Calculated properties

interstitial Mg in amorphous Si$_4$O$_5$N$_2$ (Fermi energy at midgap) was studied in HSE06 on r2SCAN geometries (remark: not checked against measurements; a learned potential made the glass; no lower charge was tried), where its stable charge state q equals 0.00 e.
Within PBEsol on r2SCAN geometries, interstitial W in amorphous Ga$_2$O$_3$ (Fermi energy at midgap) (remark: not checked against measurements; a learned potential made the glass; a higher charge may be more stable; charge or spin leaves the guest in some cells; an electronic state is unsure) is found to have a stable charge state q of 5 e.
Niobium on the silicon sublattice at the Si core of a vacancy-type Frank partial in hexagonal SiC (space group P6$_3$mc) (polytype 4H, Burgers vector b = 1/4[0001], line sense ⟨11-20⟩, fault lying in (0001), best core structure located, defects 12.3 Å apart along the core) was studied in HSE06 on r2SCAN geometries (remark: not checked against measurements), where its thermodynamically stable defect charge state at the core, midgap Fermi level equals 1 e, its equilibrium charge state q in the bulk for E$_F$ = E$_{VBM}$ + E$_g$/2 equals 1 e, its charge transition level ε(+1/0) at the dislocation core, relative to the bulk VBM equals 1.59 eV, its charge transition level ε(0/-1) at the dislocation core, relative to the bulk VBM equals 2.22 eV, its bulk defect level (+1/0) above E$_v$ equals 2.09 eV and its bulk defect level (0/-1) above E$_v$ equals 2.82 eV.
an extra Mg atom in amorphous SrTiO3 (Fermi level at mid-gap) was studied in PBEsol on r2SCAN geometries (remark: not checked against measurements; a learned potential made the glass), where its stable charge state q equals 2 e.
interstitial Ag in amorphous GeSe (Fermi energy at midgap) was studied in HSE06 on r2SCAN geometries (remark: not checked against measurements; a learned potential made the glass; no lower charge was tried), where its stable charge state q equals 1 e.
Within DD-PBE0 on r2SCAN geometries, an extra Rh atom in silicon-rich hydrogenated amorphous silicon nitride (SiN:H) with 13% H (Fermi level at mid-gap) (remark: not checked against measurements; the glass is a bond-switching model; no lower charge was tried) is found to have a stable charge state q of -1 e.
interstitial Ca in amorphous Zr$_2$Al$_2$O$_7$ (Fermi energy at midgap) was studied in r2SCAN+rVV10 on r2SCAN geometries (remark: not checked against measurements; a learned potential made the glass), where its stable charge state q equals 2 e.
Interstitial Li at the As core of the 90° Shockley partial in BAs (space group F-43m) (Burgers vector 1/6⟨112⟩, line along ⟨110⟩, glide plane (111), core structure: glide set, with the double-period reconstruction, one defect per 13.5 Å of line) was studied in HSE06 on r2SCAN geometries (remark: not checked against measurements; an electronic state is unsure), where its most stable charge state at the dislocation core with the Fermi level 46% of the way up the gap equals -2 e and its stable q (bulk site, E$_F$ 46% of the way from VBM to CBM) equals 1 e.
Within HSE06 on r2SCAN geometries, the aluminum vacancy at a perfect basal screw dislocation in hexagonal AlN (space group P6$_3$mc) (Burgers vector 1/3⟨11-20⟩, line along ⟨11-20⟩, core structure: shuffle set, in the middle of a six-membered ring, one defect per 12.4 Å of line) (remark: not checked against measurements) is found to have a thermodynamically stable defect charge state at the core, midgap Fermi level of -1 e, an equilibrium charge state q in the bulk for E$_F$ = E$_{VBM}$ + E$_g$/2 of -3 e, a charge transition level ε(+3/+2) at the dislocation core, relative to the bulk VBM of 0.77 eV, a charge transition level ε(+2/0) at the dislocation core, relative to the bulk VBM of 1.26 eV, a charge transition level ε(0/-1) at the dislocation core, relative to the bulk VBM of 2.05 eV and a charge transition level ε(-1/-3) at the dislocation core, relative to the bulk VBM of 3.19 eV.
interstitial Ta in amorphous InGaZnO$_4$ (Fermi energy at midgap) was studied in HSE06 on r2SCAN geometries (remark: not checked against measurements; a learned potential made the glass; the cell was lower at charge +4, which isn't counted), where its stable charge state q equals 5 e.
Within HSE06 on r2SCAN geometries, the Sn interstitial defect in hydrogenated a-C with 36 at.% H (Fermi energy at midgap) (remark: not checked against measurements; the glass is a bond-switching model; no lower charge was tried) is found to have a stable charge state q of 0.00 e.
Within HSE06 on r2SCAN geometries, Mo_Si at the 90° Shockley partial in cubic Si (space group Fd$\bar{3}$m) (Burgers vector 1/6⟨112⟩, line along ⟨110⟩, glide plane (111), core structure: glide set, with the double-period reconstruction, one defect per 15.4 Å of line) (remark: not checked against measurements) is found to have a thermodynamically stable defect charge state at the core, midgap Fermi level of -1 e, an equilibrium charge state q in the bulk for E$_F$ = E$_{VBM}$ + E$_g$/2 of 0.00 e, a charge transition level ε(0/-1) at the dislocation core, relative to the bulk VBM of 0.44 eV and a bulk defect level (0/-1) above E$_v$ of 1.12 eV.
Within HSE06 on r2SCAN geometries, interstitial H at the Al core of the 30° Shockley partial in AlAs (space group F-43m) (Burgers vector 1/6⟨112⟩, line along ⟨110⟩, glide plane (111), core structure: glide set, with its core atoms paired along the line, one defect per 16.1 Å of line) (remark: not checked against measurements) is found to have a thermodynamically stable defect charge state at the core, midgap Fermi level of 1 e, an equilibrium charge state q in the bulk for E$_F$ = E$_{VBM}$ + E$_g$/2 of -1 e and a bulk defect level (+1/-1) above E$_v$ of 1.04 eV.
interstitially incorporated Ir in H-containing amorphous SiBCN (8% H) (Fermi energy at midgap) was studied in PBEsol on r2SCAN geometries (remark: not checked against measurements; the glass is a bond-switching model; no lower charge was tried; the guest binds to a flaw of the glass in some cells), where its stable charge state q equals -1 e.